Ca3SiO [Pnma] by r2SCAN shifted to the HSE06 gap -> refractive index along the a axis at 589 nm 3.29, b-axis refractive index at 589 nm 3.31, n (E ∥ c, λ = 589 nm) 3.32
Ca2O5W [P21/c, #14] by r2SCAN shifted to the HSE06 gap -> real part of the refractive index at 589 nm with the electric field 6° off the a axis 2.04, refractive index at 589 nm approximately along c* 2.17, b-axis refractive index at 589 nm 2.20
Br5Cs2ITh [I4mm, #107] by r2SCAN+rVV10 shifted to the HSE06 gap -> refractive index at 589 nm (E ⊥ c) 1.88, n (E ∥ c, λ = 589 nm) 1.91
RbPt(SO4)2 [P-1] by r2SCAN shifted to the HSE06 gap -> real part of the refractive index at 589 nm with the electric field 27° off the a axis 2.53, index of refraction at 589 nm along a principal axis tilted 28° from b 1.89, n at 589 nm along the indicatrix axis 13° from the crystallographic c axis 2.47
Br2Gd2Pb [P-3m1, #164] by r2SCAN+rVV10 shifted to the HSE06 gap -> refractive index at 589 nm (E ⊥ c) 1.45, n (E ∥ c, λ = 589 nm) 3.33
CsNpPo2 [P63/mmc] by r2SCAN+rVV10 shifted to the HSE06 gap -> refractive index at 589 nm (E ⊥ c) 3.23, n (E ∥ c, λ = 589 nm) 2.85
C4H4N6S2 [C2/c, #15] by r2SCAN+rVV10 shifted to the HSE06 gap -> real part of the refractive index at 589 nm with the electric field 10° off the a axis 1.76, b-axis refractive index at 589 nm 1.89, n at 589 nm along the indicatrix axis 22° from the crystallographic c axis 2.02
C24H16Cl4Cu2FeN8 [P-1, #2] by r2SCAN+rVV10 shifted to the HSE06 gap -> real part of the refractive index at 589 nm with the electric field 23° off the a axis 1.76, index of refraction at 589 nm along a principal axis tilted 25° from b 2.02, n at 589 nm along the indicatrix axis 30° from the crystallographic c axis 2.10
Ba2CrO5 [I4mm, #107] by r2SCAN shifted to the HSE06 gap -> refractive index at 589 nm (E ⊥ c) 2.29, n (E ∥ c, λ = 589 nm) 2.08
Al(SeH)Se [Pma2] by r2SCAN+rVV10 shifted to the HSE06 gap -> refractive index along the a axis at 589 nm 2.28, b-axis refractive index at 589 nm 2.33, n (E ∥ c, λ = 589 nm) 2.41
Nd2NpRb2S6 [C2/m, #12] by r2SCAN+rVV10 shifted to the HSE06 gap -> refractive index at 589 nm normal to the ab plane 2.04, refractive index along the a axis at 589 nm 2.23, b-axis refractive index at 589 nm 2.23
BaF4 [R-3m, #166] by r2SCAN shifted to the HSE06 gap -> refractive index at 589 nm (E ⊥ c) 1.51, n (E ∥ c, λ = 589 nm) 3.77